DFT results

Calculations on a periodically ordered alloy containing 1 B_Si per 16 Si lattice sites in silicon [No. 227] (charge-neutral Si15B cell with F-43m symmetry, sheared on the (111) plane in the [11-2] direction, remaining stresses relaxed to zero) with r2SCAN meta-GGA yield a minimum Si–Si distance at maximum stress among atoms that are neighbors in the unstrained crystal of 2.3 Å, a maximum Si-Si distance at maximum stress among pairs that are neighbors at zero strain of 2.55 Å, a min. Si-B distance at max. stress (neighbors defined at zero strain) of 2.05 Å and a maximum Si–B bond length at peak stress (bonds as defined in the unstrained crystal) of 2.15 Å.